Computed values

formula & space group & system & theory & result \\
\hline
CdLi2Ge & P4/nmm, No. 129 & - & DFT (r2SCAN) & ρ_calc 4.98 g/cm^3; ΔE vs. competing phases 56 meV per atom; E_coh per atom 2.30 eV atom⁻¹; electronic DOS g(EF) 0.04 per eV per atom \\
RuBiO3F & Cc, No. 9 & - & DFT (r2SCAN) & formation enthalpy -1.44 eV atom⁻¹ \\
IrGdO3 & Pnma, No. 62 & - & DFT (r2SCAN) & cell volume per atom 11.8 Å³/atom \\
WZr2N4 & P21/m, No. 11 & - & DFT (r2SCAN) & net magnetic moment μ 0.00 μB per atom \\
CrFe3Ru4 & Pmm2 & no spin & DFT (r2SCAN) & ρ_calc 10.84 g/cm^3; E_coh per atom 5.03 eV atom⁻¹; electronic DOS g(EF) 0.899 per eV per atom \\
MnMo & Cmme, No. 67 & (112) surface & DFT (r2SCAN) & E_vac − EF 4.54 eV \\
GaMn2 & P63/mmc, No. 194 & - & DFT (r2SCAN) & cell volume per atom 14.6 Å³/atom \\
Be4LiP3 & R-3m, No. 166 & (0001) surface & DFT (r2SCAN) & ionisation energy 3.01 eV \\
GaInSe & P3m1, No. 156 & - & r2SCAN+rVV10 & formation enthalpy -0.31 eV atom⁻¹ \\
HfZnP & P21/m & - & r2SCAN+rVV10 & formation enthalpy -0.89 eV atom⁻¹ \\
WVB2 & I41md, No. 109 & - & DFT (r2SCAN) & cell volume per atom 9.7 Å³/atom \\
W3RuFeMn3O16 & C2, No. 5 & - & r2SCAN+U & K0 155 GPa \\
AlNi6Si & P4/mmm, No. 123 & - & DFT (r2SCAN) & modulus of rigidity 112 GPa; Young's modulus 288 GPa \\
V3O4 & I4/mmm, No. 139 & (100) surface & DFT (r2SCAN) & E_vac − EF 3.00 eV \\
Fe5LaP3 & Pnma, No. 62 & - & DFT (r2SCAN) & modulus of rigidity 68 GPa; Young's modulus 170 GPa \\
MoNbKO6 & Cc, No. 9 & (010) surface & r2SCAN+rVV10 & surface energy γ 1.01 J/m2 \\
Sn2GaSb & P-421m, No. 113 & - & r2SCAN+rVV10 & cell volume per atom 31.6 Å³/atom \\
TiPbO4 & P2/c, No. 13 & - & r2SCAN+rVV10 & ρ_calc 7.42 g/cm^3; ΔE vs. competing phases 34 meV per atom; E_coh per atom 5.41 eV atom⁻¹ \\
Bi3Co & P-3m1, No. 164 & (0001) surface & r2SCAN+rVV10 & surface energy γ 0.24 J/m2 \\
AlHfMg & P-31m, No. 162 & - & DFT (r2SCAN) & formation enthalpy -0.26 eV atom⁻¹ \\
Al2Sc2FeO6N & P63mc, No. 186 & - & r2SCAN+U & net magnetic moment μ 0.00 μB per atom \\
ZnTi2K4As4 & P-42m, No. 111 & double counting: fixed, bands: r2scan, kelvin: 600 & r2SCAN+DMFT at 600 K with a fixed double counting, paramagnetic & paramagnetic DMFT band gap 0.0 eV; maximum persistent local magnetic moment along one axis in the paramagnetic state (DMFT) 0.66 Bohr magnetons; largest instantaneous local magnetic moment along one axis from DMFT 1.62 Bohr magnetons \\
orthorhombic perovskite PbSrO3 & - & - & G0W0 from r2SCAN (with r2SCAN's spin-orbit coupling added) & theoretical minimum direct band gap (G0W0+SOC) 1.55 eV; theoretical Eg,dir − Eg (G0W0+SOC) 0.00 eV \\
Cu3BiO4 & P21/m, No. 11 & - & r2SCAN+rVV10 & cell volume per atom 12.3 Å³/atom \\